According to DFT-r2SCAN, HfMn$_2$Al$_4$ (I4/mmm, no. 139) (remark: doubtful) has a M$_{orb}$ for the most magnetic atomic species of 0.039 μ_B. At the DFT-r2SCAN level, Au$_2$Ga$_2$Sb (P6$_3$/mmc, no. 194) shows an E$_f$ of -0.14 eV per atom. According to DFT-HSE06, LaPd$_4$AlIn (I$\bar{4}$m2, no. 119) has a calculated energy band gap of 0.00 eV. At the r²SCAN+SOC level, a hexagonal Ta$_2$N(11$\bar{2}$0) slab (P$\bar{3}$1m, no. 162) (thickness t = 10.5 Å) shows an average DOS within approximately ±0.2 eV of the Fermi level of 0.546 states/eV per atom. According to DFT-r2SCAN, the $\mathrm{P_{Si}}$ defect (next to 2 Ge and 2 Si) in Sn$_5$Ge$_3$Si$_4$ (Pm, no. 6) (substituted fraction x = 1/8) has a substitution energy of 0.41 eV. According to r²SCAN+rVV10, the $\mathrm{N_{O}}$ defect in MgZr$_3$O (Pm$\bar{3}$m, no. 221) (substituted fraction x = 1/8) has a calculated HOMO-LUMO energy gap ΔE$_{HL}$ of 0.000 eV. According to DFT (LDA), a CaZnGa$_3$(100) slab (I$\bar{4}$m2, no. 119) (thickness t = 8.3 Å) has an average DOS within approximately ±0.2 eV of the Fermi level of 0.400 states/eV per atom. According to r²SCAN+D3(BJ), the neutral $\mathrm{V_{Sb}}$ defect (site 2 of 5) in Sb$_{10}$Se$_3$ (R$\bar{3}$m, no. 166) (cell size N$_{atoms}$ = 52) has an average DOS within approximately ±0.4 eV of the Fermi level of 0.217 states/eV per atom. According to DFT-HSE06, a Ta$_6$Cr$_5$Mn(001) slab (Immm, no. 71) (thickness t = 13.0 Å) has a WF of 4.86 eV. According to DFT-PBEsol, O substituting for F in LiNbF6 (R-3) (4.17% O) has a net spin magnetization integrated over the cell of 1 μ_B and a highest spin magnetic moment among all atomic sites of 0.717 μ_B. At the HISS level, Fr$_2$Ni$_3$Te$_4$ (Fmmm, no. 69) shows a calculated minimum direct band gap of 2.214 eV and a hole conductivity effective mass (directional harmonic mean) of 0.558 m_0. According to DFT-r2SCAN, a two-dimensional structure of ZrTiSnS$_6$ has an IP of 6.81 eV. According to DFT-r2SCAN, an In$_4$GaAs$_4$Sb(100) slab (I$\bar{4}$m2, no. 119) (thickness t = 8.6 Å) has a surface energy γ of 0.51 J m-2. At the DFT-HSE06 level, Mn$_2$Pd$_3$Au$_6$ (C2/m, no. 12) shows a net magnetic moment μ of 0.84 μ_B/atom. According to MACE-MPA-0 (machine-learned potential), Hf2Mn3Ge4 (Fmmm) has a K$_0$ of 127 GPa. At the DFT-HSE06 level, the neutral $\mathrm{V_{B}}$ defect (next to 2 N) in B$_4$N$_3$P (Amm2, no. 38) (cell size N$_{atoms}$ = 64) (remark: doubtful) shows a net spin magnetization integrated over the cell of 0.000 μ_B and a highest spin magnetic moment among all atomic sites of 0.000 μ_B. According to DFT (LDA), a CoCrP$_2$(010) slab (P2$_1$/m, no. 11) (thickness t = 9.2 Å) (remark: doubtful: it includes the strain energy of another functional's geometry) has a surface energy γ of 2.56 J m-2. According to HISS, Y6PSe3S2 (C2/m) has an average DOS within approximately ±0.4 eV of the Fermi level of 0.308 states/eV per atom. According to DFT (LDA), a two-dimensional structure of CdHgTe$_2$ (P2$_1$/c, no. 14) (2-layer) has a CBM depth below vacuum of 4.29 eV. According to HSE03, a PdNi$_4$(110) slab (I4/m, no. 87) (thickness t = 12.0 Å) (remark: doubtful: it includes the strain energy of another functional's geometry) has a surface energy γ of 1.51 J m-2. According to DFT-HSE06, a HgZnTe$_2$(110) slab (I$\bar{4}$2d, no. 122) (thickness t = 8.9 Å) has a CBM depth below vacuum of 3.69 eV. According to DFT-r2SCAN, Ce substituting for Ba in BaMoO3 (R-3m) (1 in 7) has a substitution energy of 0.73 eV. At the DFT-r2SCAN level, a MgHgS$_2$(010) slab (Cm, no. 8) (thickness t = 5.7 Å) shows a CBM depth below vacuum of 3.51 eV. According to DFT-PBEsol, TaNb$_3$Pt$_4$Si$_4$ (Pm, no. 6) has an average DOS within approximately ±0.4 eV of the Fermi level of 0.564 states/eV per atom and an excess enthalpy over a mechanical mixture of Pnma NbPtSi and Pnma TaPtSi of -1.452 meV atom⁻¹.